First-principles data

the gas-phase oxidative addition Pt(CH3)2(CO)2 + SiH2Cl2 → PtH(SiHCl2)(CH3)2(CO)2 was studied in transition-state theory with Eckart tunneling on PBE0-D3(BJ)//ωB97X-D3(BJ) (remark: the same calculation in ωB97M-V missed its lab check on rates; may be far slower at low pressure), where its log10 of the rate constant in cm³ molecule⁻¹ s⁻¹ (100 °C, high-pressure limit) equals -25.5, its log10 of the rate constant in cm³ molecule⁻¹ s⁻¹ (200 °C, high-pressure limit) equals -23.4, its log10 of the rate constant in cm³ molecule⁻¹ s⁻¹ (300 °C, high-pressure limit) equals -22.0 and its log10 of the rate constant in cm³ molecule⁻¹ s⁻¹ (400 °C, high-pressure limit) equals -21.0.
Within transition-state theory with Eckart tunneling on PW6B95-D3(BJ)//ωB97X-D3(BJ), the protonolysis reaction Al(C2H5)2(NH2)(g) + NH3(g) → Al(C2H5)(NH2)2(g) + C2H6(g) (remark: the same calculation in ωB97M-V missed its lab check on rates) is found to have a log10 of the rate constant in cm³ molecule⁻¹ s⁻¹ (100 °C, high-pressure limit) of -17.4, a log10 of the rate constant in cm³ molecule⁻¹ s⁻¹ (200 °C, high-pressure limit) of -16.5, a log10 of the rate constant in cm³ molecule⁻¹ s⁻¹ (300 °C, high-pressure limit) of -15.8 and a log10 of the rate constant in cm³ molecule⁻¹ s⁻¹ (400 °C, high-pressure limit) of -15.3.
gas-phase ligand exchange between PtF6 and In(CH3)3 to form Pt(CH3)F5 and In(CH3)2F was studied in transition-state theory with Eckart tunneling on r2SCAN-D4//ωB97X-D3(BJ) (remark: not checked against measurements; in ωB97M-V at 300 °C it's limited by collisions, so only an upper bound; one step's saddle wasn't found in DFT; overstated, as the saddle lies below the reactants; the pair may be trapped as a complex; strong spin-orbit coupling is left out), where its log10 of the rate constant in cm³ molecule⁻¹ s⁻¹ (100 °C, high-pressure limit) equals -9.7, its log10 of the rate constant in cm³ molecule⁻¹ s⁻¹ (200 °C, high-pressure limit) equals -9.6, its log10 of the rate constant in cm³ molecule⁻¹ s⁻¹ (300 °C, high-pressure limit) equals -9.6 and its log10 of the rate constant in cm³ molecule⁻¹ s⁻¹ (400 °C, high-pressure limit) equals -9.5.
the gas-phase abstraction WH2Cp2 + O → WHCp2 + OH was studied in transition-state theory with Eckart tunneling on r2SCAN-D4//ωB97X-D3(BJ) (remark: not checked against measurements; in ωB97M-V at 300 °C it's limited by collisions, so only an upper bound; the pair may lose H2 instead; overstated, as the saddle lies below the reactants; the pair may be trapped as a complex; strong spin-orbit coupling is left out), where its log10 of the rate constant in cm³ molecule⁻¹ s⁻¹ (100 °C, high-pressure limit) equals -9.2, its log10 of the rate constant in cm³ molecule⁻¹ s⁻¹ (200 °C, high-pressure limit) equals -9.2, its log10 of the rate constant in cm³ molecule⁻¹ s⁻¹ (300 °C, high-pressure limit) equals -9.2 and its log10 of the rate constant in cm³ molecule⁻¹ s⁻¹ (400 °C, high-pressure limit) equals -9.1.
the gas-phase ligand exchange Ti(N(CH3)2)4 + Al(CH3)2Cl → Ti(N(CH3)2)3Cl + Al(N(CH3)2)(CH3)2 was studied in transition-state theory with Eckart tunneling on r2SCAN-D4//ωB97X-D3(BJ) (remark: not checked against measurements; a lower saddle may exist; overstated, as the saddle lies below the reactants), where its log10 of the rate constant in cm³ molecule⁻¹ s⁻¹ (100 °C, high-pressure limit) equals -9.6, its log10 of the rate constant in cm³ molecule⁻¹ s⁻¹ (200 °C, high-pressure limit) equals -9.6, its log10 of the rate constant in cm³ molecule⁻¹ s⁻¹ (300 °C, high-pressure limit) equals -10.3 and its log10 of the rate constant in cm³ molecule⁻¹ s⁻¹ (400 °C, high-pressure limit) equals -11.1.
the gas-phase protolysis Pt(MeCp)(CH3)3 + CH3CH2OH → Pt(CH3CH2O)(MeCp)(CH3)2 + CH4 was studied in transition-state theory with Eckart tunneling on r2SCAN-D4//ωB97X-D3(BJ) (remark: the same calculation in ωB97M-V missed its lab check on rates), where its log10 of the rate constant in cm³ molecule⁻¹ s⁻¹ (100 °C, high-pressure limit) equals -34.7, its log10 of the rate constant in cm³ molecule⁻¹ s⁻¹ (200 °C, high-pressure limit) equals -30.7, its log10 of the rate constant in cm³ molecule⁻¹ s⁻¹ (300 °C, high-pressure limit) equals -28.0 and its log10 of the rate constant in cm³ molecule⁻¹ s⁻¹ (400 °C, high-pressure limit) equals -26.0.
Within transition-state theory with Eckart tunneling on PBE0-D3(BJ)//ωB97X-D3(BJ), the protonolysis reaction Al(CH3)3 + (CH3)2NNH2 → Al(CH3N(CH3)NH)(CH3)2 + CH4 in the gas phase (remark: the same calculation in ωB97M-V missed its lab check on rates) is found to have a log10 of the rate constant in cm³ molecule⁻¹ s⁻¹ (100 °C, high-pressure limit) of -15.7, a log10 of the rate constant in cm³ molecule⁻¹ s⁻¹ (200 °C, high-pressure limit) of -15.6, a log10 of the rate constant in cm³ molecule⁻¹ s⁻¹ (300 °C, high-pressure limit) of -15.4 and a log10 of the rate constant in cm³ molecule⁻¹ s⁻¹ (400 °C, high-pressure limit) of -15.3.
the gas-phase protolysis Ta(CH3O)2Cl3 + CH3OH → Ta(CH3O)3Cl2 + HCl was studied in transition-state theory with Eckart tunneling on r2SCAN-D4//ωB97X-D3(BJ) (remark: the same calculation in ωB97M-V missed its lab check on rates; overstated, as the saddle lies below the reactants), where its log10 of the rate constant in cm³ molecule⁻¹ s⁻¹ (100 °C, high-pressure limit) equals -12.9, its log10 of the rate constant in cm³ molecule⁻¹ s⁻¹ (200 °C, high-pressure limit) equals -13.2, its log10 of the rate constant in cm³ molecule⁻¹ s⁻¹ (300 °C, high-pressure limit) equals -13.3 and its log10 of the rate constant in cm³ molecule⁻¹ s⁻¹ (400 °C, high-pressure limit) equals -13.4.
Within transition-state theory with Eckart tunneling on PW6B95-D3(BJ)//ωB97X-D3(BJ), the protonolysis reaction TaHCl4(g) + H2(g) → TaH2Cl3(g) + HCl(g) (remark: the same calculation in ωB97M-V missed its lab check on rates) is found to have a log10 of the rate constant in cm³ molecule⁻¹ s⁻¹ (100 °C, high-pressure limit) of -31.3, a log10 of the rate constant in cm³ molecule⁻¹ s⁻¹ (200 °C, high-pressure limit) of -27.1, a log10 of the rate constant in cm³ molecule⁻¹ s⁻¹ (300 °C, high-pressure limit) of -24.4 and a log10 of the rate constant in cm³ molecule⁻¹ s⁻¹ (400 °C, high-pressure limit) of -22.5.
the gas-phase protolysis Nb((CH3)3CN)(N(CH3)2)3 + N2H4 → Nb((CH3)3CN)(N(CH3)2)2(NH2NH) + HN(CH3)2 was studied in transition-state theory with Eckart tunneling on PW6B95-D3(BJ)//ωB97X-D3(BJ) (remark: the same calculation in ωB97M-V missed its lab check on rates), where its log10 of the rate constant in cm³ molecule⁻¹ s⁻¹ (100 °C, high-pressure limit) equals -17.6, its log10 of the rate constant in cm³ molecule⁻¹ s⁻¹ (200 °C, high-pressure limit) equals -17.1, its log10 of the rate constant in cm³ molecule⁻¹ s⁻¹ (300 °C, high-pressure limit) equals -16.8 and its log10 of the rate constant in cm³ molecule⁻¹ s⁻¹ (400 °C, high-pressure limit) equals -16.5.
the gas-phase ligand exchange ZnH(C2H5) + SiH4 → ZnH2 + SiH3CH2CH3 was studied in transition-state theory with Eckart tunneling on CCSD(T)//ωB97X-D3(BJ) (remark: not checked against measurements; its basis overbinds saddles with such heavy atoms, so the barrier is probably too low), where its log10 of the rate constant in cm³ molecule⁻¹ s⁻¹ (100 °C, high-pressure limit) equals -31.1, its log10 of the rate constant in cm³ molecule⁻¹ s⁻¹ (200 °C, high-pressure limit) equals -27.3, its log10 of the rate constant in cm³ molecule⁻¹ s⁻¹ (300 °C, high-pressure limit) equals -24.8 and its log10 of the rate constant in cm³ molecule⁻¹ s⁻¹ (400 °C, high-pressure limit) equals -23.0.
Within transition-state theory with Eckart tunneling on PW6B95-D3(BJ)//ωB97X-D3(BJ), the gas-phase protolysis TiCpCl3 + CH3OH → Ti(CH3O)Cl3 + CpH (remark: the same calculation in ωB97M-V missed its lab check on rates; part of the path wasn't followed, so the barrier may be higher) is found to have a log10 of the rate constant in cm³ molecule⁻¹ s⁻¹ (100 °C, high-pressure limit) of -30.3, a log10 of the rate constant in cm³ molecule⁻¹ s⁻¹ (200 °C, high-pressure limit) of -27.2, a log10 of the rate constant in cm³ molecule⁻¹ s⁻¹ (300 °C, high-pressure limit) of -25.1 and a log10 of the rate constant in cm³ molecule⁻¹ s⁻¹ (400 °C, high-pressure limit) of -23.6.
the gas-phase ligand exchange Hf(N(CH3)2)3Cp + SiH2Cl2 → Hf(N(CH3)2)2CpCl + SiH2ClN(CH3)2 was studied in transition-state theory with Eckart tunneling on PW6B95-D3(BJ)//ωB97X-D3(BJ) (remark: not checked against measurements; overstated, as the saddle lies below the reactants), where its log10 of the rate constant in cm³ molecule⁻¹ s⁻¹ (100 °C, high-pressure limit) equals -16.5, its log10 of the rate constant in cm³ molecule⁻¹ s⁻¹ (200 °C, high-pressure limit) equals -16.8, its log10 of the rate constant in cm³ molecule⁻¹ s⁻¹ (300 °C, high-pressure limit) equals -16.8 and its log10 of the rate constant in cm³ molecule⁻¹ s⁻¹ (400 °C, high-pressure limit) equals -16.9.
Within transition-state theory with Eckart tunneling on PW6B95-D3(BJ)//ωB97X-D3(BJ), the gas-phase ligand exchange Ni(CH2CHCH2)Cp + Al(C2H5)3 → Ni(C2H5)Cp + Al(CH2CHCH2)(C2H5)2 (remark: not checked against measurements; spin-contaminated; another path may be far faster) is found to have a log10 of the rate constant in cm³ molecule⁻¹ s⁻¹ (100 °C, high-pressure limit) of -26.1, a log10 of the rate constant in cm³ molecule⁻¹ s⁻¹ (200 °C, high-pressure limit) of -23.9, a log10 of the rate constant in cm³ molecule⁻¹ s⁻¹ (300 °C, high-pressure limit) of -22.5 and a log10 of the rate constant in cm³ molecule⁻¹ s⁻¹ (400 °C, high-pressure limit) of -21.4.
the gas-phase protolysis WH2Cp2 + HBr → WHCp2Br + H2 was studied in transition-state theory with Eckart tunneling on PBE0-D3(BJ)//ωB97X-D3(BJ) (remark: the same calculation in ωB97M-V missed its lab check on rates), where its log10 of the rate constant in cm³ molecule⁻¹ s⁻¹ (100 °C, high-pressure limit) equals -26.0, its log10 of the rate constant in cm³ molecule⁻¹ s⁻¹ (200 °C, high-pressure limit) equals -23.2, its log10 of the rate constant in cm³ molecule⁻¹ s⁻¹ (300 °C, high-pressure limit) equals -21.3 and its log10 of the rate constant in cm³ molecule⁻¹ s⁻¹ (400 °C, high-pressure limit) equals -20.0.
the gas-phase abstraction Ga(C2H5)3 + NH2 → Ga(C2H4)(C2H5)2 + NH3 was studied in transition-state theory with Eckart tunneling on PW6B95-D3(BJ)//ωB97X-D3(BJ) (remark: overstated, as the saddle lies below the reactants), where its log10 of the rate constant in cm³ molecule⁻¹ s⁻¹ (100 °C, high-pressure limit) equals -9.2, its log10 of the rate constant in cm³ molecule⁻¹ s⁻¹ (200 °C, high-pressure limit) equals -9.2, its log10 of the rate constant in cm³ molecule⁻¹ s⁻¹ (300 °C, high-pressure limit) equals -9.3 and its log10 of the rate constant in cm³ molecule⁻¹ s⁻¹ (400 °C, high-pressure limit) equals -9.5.